Q: What does DFT-r2SCAN give for Ba₃O(TeO₃)₂ (#13)?
A: The mean surface energy of the equilibrium morphology is 0.25 J/m², the Wulff area fraction of the main facet family is 52 %, the Wulff shape flatness is 2.14, the elongation of the crystal's equilibrium form is 1.14, the equilibrium morphology sphericity is 0.77 and the formation energy of a 5 nm nanoparticle is -2.134 eV/atom.

Q: What does DFT-r2SCAN give for ScZr6TaC8 (Fm-3m)?
A: The mean surface energy of the equilibrium morphology is 1.67 J/m², the Wulff area fraction of the main facet family is 100 %, the Wulff shape flatness is 1, the elongation of the crystal's equilibrium form is 1, the equilibrium morphology sphericity is 0.81 and the formation energy of a 5 nm nanoparticle is -0.748 eV/atom.

Task: estimate the DFT-r2SCAN result for CsBa4Nb5WO20 (Pmmm).
Answer: mean surface energy of the equilibrium morphology 0.36 J/m², Wulff area fraction of the main facet family 69 %, Wulff shape flatness 4.12, elongation of the crystal's equilibrium form 1.06, equilibrium morphology sphericity 0.65 and formation energy of a 5 nm nanoparticle -2.911 eV/atom

Task: estimate the r2SCAN+rVV10 result for Cs₂NaAsO₃ (#198) (remark: with most of the surface rearranged).
Answer: mean surface energy of the equilibrium morphology 0.35 J/m², Wulff area fraction of the main facet family 49 %, Wulff shape flatness 1, elongation of the crystal's equilibrium form 1, equilibrium morphology sphericity 0.94 and formation energy of a 5 nm nanoparticle -1.632 eV/atom

Q: What does r2SCAN+rVV10 give for zincblende BeTe?
A: The mean surface energy of the equilibrium morphology is 0.59 J/m², the Wulff shape flatness is 1, the elongation of the crystal's equilibrium form is 1, the equilibrium morphology sphericity is 0.90 and the formation energy of a 5 nm nanoparticle is -0.352 eV/atom.

Q: What does r2SCAN+rVV10 give for MgIn₄Te₄ (magnesium indium telluride) (#166)?
A: The mean surface energy of the equilibrium morphology is 0.29 J/m², the Wulff area fraction of the main facet family is 51 %, the Wulff shape flatness is 2.33, the elongation of the crystal's equilibrium form is 1, the equilibrium morphology sphericity is 0.80 and the formation energy of a 5 nm nanoparticle is -0.382 eV/atom.

Q: What does DFT-r2SCAN give for La₃Sb₅O₁₂ (#217)?
A: The mean surface energy of the equilibrium morphology is 0.67 J/m², the Wulff shape flatness is 1, the elongation of the crystal's equilibrium form is 1 and the formation energy of a 5 nm nanoparticle is -2.271 eV/atom.

Q: What does DFT-r2SCAN give for LaZrAs2 (R-3m)?
A: The mean surface energy of the equilibrium morphology is 0.71 J/m², the Wulff area fraction of the main facet family is 100 %, the Wulff shape flatness is 1, the elongation of the crystal's equilibrium form is 1.02, the equilibrium morphology sphericity is 0.81 and the formation energy of a 5 nm nanoparticle is -1.394 eV/atom.

Task: estimate the r2SCAN+U result for CsVF₃ (cesium vanadium fluoride) (#166).
Answer: mean surface energy of the equilibrium morphology 0.41 J/m², Wulff area fraction of the main facet family 69 %, Wulff shape flatness 1, elongation of the crystal's equilibrium form 2, equilibrium morphology sphericity 0.85 and formation energy of a 5 nm nanoparticle -2.979 eV/atom

Task: estimate the DFT-r2SCAN result for BaMgGe (barium magnesium germanide) (#129).
Answer: mean surface energy of the equilibrium morphology 0.52 J/m², Wulff area fraction of the main facet family 49 %, Wulff shape flatness 2.4, elongation of the crystal's equilibrium form 1, equilibrium morphology sphericity 0.82 and formation energy of a 5 nm nanoparticle -0.507 eV/atom

Q: What does r2SCAN+rVV10 give for intermetallic BaTi₃Bi₅ (#191)?
A: The mean surface energy of the equilibrium morphology is 0.52 J/m², the Wulff area fraction of the main facet family is 55 %, the Wulff shape flatness is 2.36, the elongation of the crystal's equilibrium form is 1, the equilibrium morphology sphericity is 0.82 and the formation energy of a 5 nm nanoparticle is -0.335 eV/atom.

Task: estimate the DFT-r2SCAN result for intermetallic ErGa₆ (#125).
Answer: mean surface energy of the equilibrium morphology 0.85 J/m², Wulff shape flatness 1, elongation of the crystal's equilibrium form 1.23, equilibrium morphology sphericity 0.95 and formation energy of a 5 nm nanoparticle -0.200 eV/atom

Q: What does r2SCAN+rVV10 give for CsSc₁₈As₁₂Te₉ (#189)?
A: The mean surface energy of the equilibrium morphology is 0.43 J/m², the Wulff area fraction of the main facet family is 67 %, the Wulff shape flatness is 3.63, the elongation of the crystal's equilibrium form is 1, the equilibrium morphology sphericity is 0.69 and the formation energy of a 5 nm nanoparticle is -1.384 eV/atom.

Task: estimate the r2SCAN+rVV10 result for BaTi₃Sb₄ (barium titanium antimonide) (#69).
Answer: mean surface energy of the equilibrium morphology 0.64 J/m², Wulff area fraction of the main facet family 62 %, Wulff shape flatness 2.94, elongation of the crystal's equilibrium form 1.06, equilibrium morphology sphericity 0.74 and formation energy of a 5 nm nanoparticle -0.628 eV/atom

Task: estimate the r2SCAN+U+rVV10 result for BaLa₂NiO₅ (barium lanthanum nickel oxide) (#113).
Answer: mean surface energy of the equilibrium morphology 0.61 J/m², Wulff area fraction of the main facet family 61 %, Wulff shape flatness 2.98, elongation of the crystal's equilibrium form 1, equilibrium morphology sphericity 0.72 and formation energy of a 5 nm nanoparticle -2.883 eV/atom

Q: What does DFT-r2SCAN give for Nb₃VO₁₀ (niobium vanadium oxide) (#81)?
A: The mean surface energy of the equilibrium morphology is 0.59 J/m², the Wulff area fraction of the main facet family is 40 %, the Wulff shape flatness is 2.22, the elongation of the crystal's equilibrium form is 1, the equilibrium morphology sphericity is 0.83 and the formation energy of a 5 nm nanoparticle is -2.693 eV/atom.